Computed values

Q: What does HSE06, with r2SCAN's spin-orbit correction give for LaTeCl (Pnma)?
A: The calculated photodiode E_g is 1.24 eV.

Task: estimate the HSE06, with r2SCAN's spin-orbit correction result for LaPtI (P213) (wavelength: 530, thickness: 600, diameter: 10, bias: 0.5, gap: HSE06, bands: semilocal).
Answer: calculated photodiode E_g 2.29 eV

Task: estimate the HSE06, with r2SCAN's spin-orbit correction result for Ag5BiO4 (P21/c) (wavelength: 248, thickness: 2000, diameter: 50, bias: 3, gap: HSE06, bands: semilocal).
Answer: calculated photodiode E_g 2.49 eV

Task: estimate the HSE06, with r2SCAN's spin-orbit correction result for Ag5SbS4 (Cc) (wavelength: 355, thickness: 2000, diameter: 50, bias: 3, gap: HSE06, bands: semilocal).
Answer: calculated photodiode E_g 1.47 eV

Q: What does HSE06, with r2SCAN's spin-orbit correction give for barium tritelluride (BaTe3) (P-421m) (wavelength: 980, thickness: 1500, diameter: 20, bias: 2, gap: HSE06, bands: hse06, hole mobility: 40) (remark: with an input set by hand)?
A: The calculated photodiode E_g is 1.38 eV.

Task: estimate the HSE06, with r2SCAN's spin-orbit correction result for Bi4Si3O12 (I-43d).
Answer: calculated photodiode E_g 4.72 eV

Q: What does HSE06, with r2SCAN's spin-orbit correction give for ordered CdTe0.25S0.75 (I-42m) (wavelength: 608, thickness: 2500, diameter: 30, bias: 5, gap: HSE06, bands: semilocal)?
A: The calculated photodiode E_g is 1.72 eV.

Task: estimate the HSE06, without spin-orbit coupling result for β-Ca2SiO4 (P21/c).
Answer: calculated photodiode E_g 6.64 eV

Q: What does HSE06, with r2SCAN's spin-orbit correction give for copper antimony ditelluride (CuSbTe2) (Pnma) (wavelength: 940, thickness: 800, diameter: 10, bias: 2.8, gap: HSE06, bands: hse06)?
A: The calculated photodiode E_g is 0.66 eV.

Task: estimate the G0W0 from r2SCAN, with r2SCAN's spin-orbit correction result for cubic barium tin oxide (wavelength: 266, thickness: 1000, diameter: 30, bias: 2, gap: G0W0, bands: semilocal).
Answer: calculated photodiode E_g 2.97 eV

Q: What does HSE06, with r2SCAN's spin-orbit correction give for Hf2O(PO4)2 (Cmce) (wavelength: 248, thickness: 2000, diameter: 80, bias: 5, gap: HSE06, bands: semilocal)?
A: The calculated photodiode E_g is 6.70 eV.

Q: What does HSE06, without spin-orbit coupling give for Ca7SiN6 (Pbcn)?
A: The calculated photodiode E_g is 2.88 eV.